First-principles data

We ran r2SCAN+rVV10 on orthorhombic PdBrF in Pmmn, No. 59 and found that its net magnetic moment μ is 0.00 Bohr magnetons per atom.
When orthorhombic Rb2UF6 in Cmcm, No. 63 is calculated with r2SCAN meta-GGA, the formation energy is -3.65 eV per atom.
We ran r2SCAN+rVV10 on orthorhombic KCa2InBr6 in Amm2, No. 38 and found that its formation energy is -1.94 eV per atom.
When Mn2FeO3 in C2/c (start: HSE06) is calculated with DFT (HSE06), the bandgap of the HSE06 calculation used as input to G0W0 is 2.39 eV.
When rhombohedral Lu3InO6 in R3, No. 146 is calculated with HSE06 hybrid DFT, the formation energy is -3.11 eV per atom.
When monoclinic La(CN2)Cl in P2_1/m, No. 11 is calculated with DD-r2SCANH with spin-orbit coupling, the Eg^dir − Eg (DD-r2SCANH) is 0.42 eV.
We ran r2SCAN+rVV10 on tetragonal Na2Sc2As2O in I4/mmm, No. 139 and found that its mean atomic volume is 19.7 Å³/atom.
When trigonal Ba3NiNb2O9 in P-3m1, No. 164 is calculated with a test of r2SCAN+U's magnetic order (no splitting calculated), the HSE06 mean altermagnetic band splitting is 0.000 eV.